Simulation summary

crystal, space group, case, theory, result
NaSbI4, C2/m, (100) surface, the study of adsorption in HSE06+D4 (starting from r2SCAN+rVV10's structures), adsorption energy E_ads of CO calculated using HSE06 with the D4 dispersion correction -0.02 eV
Ir₃Hf₂Ca (110) surface, "P4/mmm, no. 123", -, the study of adsorption in HSE06+D4 (starting from r2SCAN's structures), adsorption energy E_ads of CO calculated using HSE06 with the D4 dispersion correction -2.776 eV
Ni₂Ge₃O₈ (100) surface, "C2/m, no. 12", -, the study of adsorption in HSE06+D4 (starting from r2SCAN's structures), adsorption energy E_ads of CO calculated using HSE06 with the D4 dispersion correction -0.62 eV
Hf5Si3, P63/mcm, (11-22) surface, the study of adsorption in HSE06+D4 (starting from r2SCAN's structures), adsorption energy E_ads of CO calculated using HSE06 with the D4 dispersion correction -4.748 eV
osmium disilicide (OsSi₂), "Cmce, no. 64", (110) slab, the study of adsorption in HSE06+D4 (starting from r2SCAN+rVV10's structures), adsorption energy E_ads of CO calculated using HSE06 with the D4 dispersion correction -1.87 eV
cobalt thiocyanate (Co(SCN)₂), "C2/m, no. 12", (001) slab, the study of adsorption in HSE06+D4 (starting from r2SCAN+rVV10's structures), adsorption energy E_ads of CO calculated using HSE06 with the D4 dispersion correction -0.13 eV
takedaite (calcium orthoborate), -, (0001) slab, the study of adsorption in HSE06+D4 (starting from r2SCAN's structures), adsorption energy E_ads of CO calculated using HSE06 with the D4 dispersion correction -0.35 eV; adsorption energy E_ads of H₂O calculated using HSE06 with the D4 dispersion correction -0.83 eV; HSE06+D4 adsorption energy difference (CO minus H₂O) 0.48 eV
NbW7, Im-3m, (110) surface, the study of adsorption in HSE06+D4 (starting from r2SCAN's structures), adsorption energy E_ads of CO calculated using HSE06 with the D4 dispersion correction -2.647 eV
KSi3As3, Pbam, (010) surface, the study of adsorption in HSE06+D4 (starting from r2SCAN's structures), adsorption energy E_ads of CO calculated using HSE06 with the D4 dispersion correction -0.17 eV
TiPt2Cu, Pmmn, (001) surface, the study of adsorption in HSE06+D4 (starting from r2SCAN's structures), adsorption energy E_ads of CO calculated using HSE06 with the D4 dispersion correction -1.23 eV
RhPdSn, Pnma, (100) surface, the study of adsorption in HSE06+D4 (starting from r2SCAN's structures), adsorption energy E_ads of CO calculated using HSE06 with the D4 dispersion correction -1.98 eV
TiSnO4, Cmmm, "(100) surface, slab: large", the study of adsorption in HSE06+D4 (starting from r2SCAN's structures), adsorption energy E_ads of CO calculated using HSE06 with the D4 dispersion correction -0.78 eV
W₇Ti (110) surface, "Im3̄m, no. 229", -, the study of adsorption in HSE06+D4 (starting from r2SCAN's structures), adsorption energy E_ads of CO calculated using HSE06 with the D4 dispersion correction -2.942 eV
Ga2GeS, I-42d, (110) surface, the study of adsorption in HSE06+D4 (starting from r2SCAN+rVV10's structures), adsorption energy E_ads of CO calculated using HSE06 with the D4 dispersion correction -0.39 eV
InZn₂AgS₄ (102) surface, "I4̄2m, no. 121", slab: large, the study of adsorption in HSE06+D4 (starting from r2SCAN's structures), adsorption energy E_ads of CO calculated using HSE06 with the D4 dispersion correction -0.36 eV
Ag2HgSnTe4, I-4, "(101) surface, slab: large", the study of adsorption in HSE06+D4 (starting from r2SCAN+rVV10's structures), adsorption energy E_ads of CO calculated using HSE06 with the D4 dispersion correction -0.33 eV